Simulation summary

At the AM05 level, Zr$_2$SrBaO$_6$ [Amm2] (+2.4% strain applied along the [001] axis) shows a calculated smallest direct gap of 3.432 eV.

According to GGA-PBEsol, CdZnF4 [Cmmm] (-2% uniaxial strain along [100]) (remark: without LO-TO splitting) has a maximum zone-center phonon frequency (no LO-TO splitting) of 495 1/cm.

According to GGA-PBEsol, ZrCrAgS$_4$ [P2/m] has a crystallographic density D$_x$ of 4.633 g/cm³, a mean NN distance of 2.458 Å, an a-axis lattice constant of 6.028 Å, a b of 3.549 Å, a length of lattice vector c of 6.358 Å and a cell angle beta (conventional cell) of 91.33 °.

According to SevenNet-l3i5 (machine-learned potential), CaHF (calcium fluoride hydride) [F-43m] has a heat of formation of -2.24 eV/atom.

According to PET-OMat-S+D3(BJ) (machine-learned potential), Al$_4$Te$_2$SeS [P3m1] (remark: without LO-TO splitting) has a maximum zone-center phonon frequency (no LO-TO splitting) of 445 1/cm.

At the GGA-PBE level, Ti$_2$SiO [Cmmm] shows an average volume per atom of 14.2 Å³/atom.

According to SevenNet-l3i5 (machine-learned potential), Sr2LaNbO6 [P4/mmm] (remark: without LO-TO splitting) has a maximum zone-center phonon frequency (no LO-TO splitting) of 750 1/cm.

According to EAM (force field), MoW$_2$Ta [P2/m] (+1% strain applied along the [010] axis) has an E$_{strained}$ − E$_{unstrained}$ of 1.656 meV per atom and an axial stress under uniaxial loading (tensile positive) of 3.269 GPa.

At the GGA-PBE level, WZrGe$_4$ [P2] shows an a-axis lattice constant of 6.871 Å, a b of 5.026 Å, a length of lattice vector c of 8.723 Å, a crystallographic density D$_x$ of 9.353 g/cm³, a mean NN distance of 2.673 Å and a cell angle beta (conventional cell) of 90.21 °.

According to GGA-PBEsol, Al$_2$TiLa$_3$O$_9$ [Cmmm] has a crystallographic density D$_x$ of 6.570 g/cm³, a mean NN distance of 2.036 Å, an a-axis lattice constant of 5.396 Å, a b of 16.19 Å, a length of lattice vector c of 3.833 Å and a ⟨d⟩ from the Ti site to its 6 NNs of 1.955 Å.

At the rev-vdW-DF2 level, Cr$_3$WO$_{12}$ [Pm] (+1.2% (001) biaxial strain) shows an average volume per atom of 12.1 Å³/atom.

At the GGA-PBEsol level, Sn$_4$Pt$_3$PdTi$_4$ [P-43m] shows a min. optical phonon freq. at Γ (imag. as negative) of 85.40 1/cm and a birefringence (n$_e$ − n$_o$) of 0.000.

According to r²SCAN, WMgCd$_2$O$_6$ [I4/m] has an average volume per atom of 11.5 Å³/atom.

According to GGA-PBE, SnCoLa$_2$O$_6$ [Fm-3m] (under 2.5 GPa pressure) has a density of states within about 0.2 eV of the Fermi energy of 0.163 states/eV per atom, a spin polarization near E$_F$ of -3.56 % and a maximum local spin moment of 0.094 Bohr magnetons.

According to DFT-LDA, GeSi5N8 [I-4] (-1.5% uniaxial strain along [110]) (remark: doubtful) has an average electron effective mass of 0.62 m₀.

According to GGA-PBE, LiNaClI [R3m] (under 1 GPa pressure) has an a-axis lattice constant of 4.097 Å, a length of lattice vector c of 20.14 Å, a crystallographic density D$_x$ of 3.271 g/cm³, a mean NN distance of 2.810 Å, a minimum distance from Cl to its nearest neighbors of 2.767 Å and a longest center-to-vertex distance in the Cl coordination polyhedron of 2.815 Å.

At the DFT-LDA level, BC$_2$As [Pmm2] (-1% (100) biaxial strain) shows an average volume per atom of 8.9 Å³/atom.

At the GGA-PBE level, ScSn2TaO6 [Pmm2] shows a crystallographic density D$_x$ of 6.437 g/cm³, a mean NN distance of 2.009 Å, an a-axis lattice constant of 3.942 Å, a b of 8.022 Å and a ⟨d⟩ from the Sn site to its 6 NNs of 2.551 Å.

According to PET-MAD-S 1.6 (machine-learned potential), PbSnSi$_6$ [R3m] has an elastic stiffness coefficient c$_{44}$ of 33.15 GPa, a ν$_H$ of 0.270, a longitudinal sound velocity v$_l$ (polycrystalline) of 5.282 km s⁻¹, a polycrystalline transverse sound velocity of 2.965 km s⁻¹ and a θ$_D$^el of 340.7 K.

According to SevenNet-0 (machine-learned potential), Zn$_5$Mg$_2$O$_7$ [Cm] (+1.2% (001) biaxial strain) has an average volume per atom of 12.6 Å³/atom.

According to LAK, Ni$_2$PtFe [Pmm2] (+1.5% strain applied along the [100] axis) has a density of states within about 0.4 eV of the Fermi energy of 0.528 states/eV per atom, a spin polarization near E$_F$ of -52.92 % and a maximum local spin moment of 3.435 Bohr magnetons.

At the GGA-PBEsol level, AgPb2Sn2 [Ccc2] shows a heat of formation of 0.03 eV/atom.

According to PBEsol+U, ilmenite-type MnSnO$_3$ [R-3] (under 5 GPa pressure) has a maximum local spin moment of 4.579 Bohr magnetons.

At the PBE+D3(BJ) level, Ti$_2$CO$_2$ [I-4m2] (+1.2% (110) biaxial strain) shows an a-axis lattice constant of 3.278 Å, a length of lattice vector c of 11.85 Å, a crystallographic density D$_x$ of 3.647 g/cm³, a mean NN distance of 1.881 Å, a minimum distance from Ti to its nearest neighbors of 1.841 Å and a longest center-to-vertex distance in the Ti coordination polyhedron of 2.042 Å.